At the HSE level, CoAg3 [Pm-3m] shows a minimum optical phonon frequency ω<sub>min</sub> at the Γ point (imaginary modes negative) of 108.7 cm^-1. At the r2SCAN+rVV10 level, SnIn<sub>2</sub>F<sub>4</sub> [#139] (keeping the In<sub>2</sub>PbF<sub>4</sub> lattice) shows a strong-absorption edge at α = 10 × 10⁴ cm⁻¹ of 2.252 eV, a R(589 nm) of 30.11 %, an index of refraction at 589 nm of 3.428, an imaginary refractive index (589 nm) of 0.113, an index of refraction at 193 nm of 1.403 and an imaginary refractive index (193 nm) of 0.915. At the WC level, MnFePtNi [P4mm] (at 12 GPa) (remark: not the ground state; doubtful: the cell's symmetry or starting geometry may have kept it from a lower structure) shows an electronic density of states near the Fermi level (within about 0.2 eV) of 1.282 states/eV per atom, a Fermi-surface average of v<sub>F</sub> of 2.238 10⁵ m/s, a spin polarisation in the vicinity of the Fermi level of 15.53 % and a highest spin magnetic moment among all atomic sites of 2.128 μ_B. At the DFT-LDA level, Ir<sub>2</sub>Nb<sub>3</sub>Ti<sub>3</sub> [#25] (remark: doubtful: it includes the strain energy of another functional's geometry) shows a formation enthalpy of -0.54 eV atom⁻¹. At the WC level, B2 CoTi [#221] shows a net spin moment of 0.37 μ_B/atom. According to HSE06+D3, Ga4Se3S [P63mc] has a calculated smallest direct gap of 2.020 eV. According to WC, H<sub>3</sub>GaNF<sub>3</sub> [#39] (biaxially strained by +0.75% in the (010) plane) (remark: doubtful) has a hole effective mass (harmonic mean over directions) of 4.118 m0. At the r2SCAN+SOC level, Mg2AgAu3Hg10 [Cm] (remark: doubtful: it includes the strain energy of another functional's geometry) shows a formation enthalpy of -0.08 eV atom⁻¹. Experimentally, unstrained ZrSi (phase not stated) has a band gap of 0 eV (metallic, no gap). At the r2SCAN-L level, beta-zirconium monosilicide [#63] (+0.75% uniaxial strain parallel to [100]) shows a calculated band gap of 0.00 eV. According to r²SCAN, Al<sub>4</sub>Mo<sub>3</sub> [#139] (keeping the Fe<sub>3</sub>Al<sub>4</sub> lattice) has an elastic stiffness c33 of 448.5 GPa, an elastic stiffness c44 of 174.1 GPa and an isotropic Poisson ratio (VRH) of 0.340. According to GGA-PBEsol, Mo3Co2NiSi3 [P3m1] has a V/N of 14.0 A^3/atom. According to GGA-PBEsol, BiSr<sub>2</sub>PO<sub>6</sub> [#36] (keeping the Ca<sub>2</sub>BiPO<sub>6</sub> lattice) (remark: doubtful) has a hole effective mass (harmonic mean over directions) of 7.430 m0.